DFT results

With r²SCAN, we obtain for an H atom (neighbours Ga at 1.61 Å (which has 3 O), Zn at 1.74 Å (3 O); nearest O at 2.71 and 2.78 Å) at an O vacancy holding one H (charge -1; as H on metal; the missing O was bonded to 2 Ga and 1 Zn; nearest metals Zn at 1.7 Å, Ga at 1.7 Å, Ga at 2.9 Å, Ga at 3.5 Å and In at 3.8 Å) in amorphous InGaZnO₄ with a low mass density of 4.75 g cm⁻³ (remark: such values missed their lab check, which had only other elements; a learned potential made the glass; metals trap two of the electrons, and in HSE06 such forms are almost never as stable as charge +1) a C_Q(²H) of 0.080 MHz and an electric field gradient asymmetry parameter of 0.24.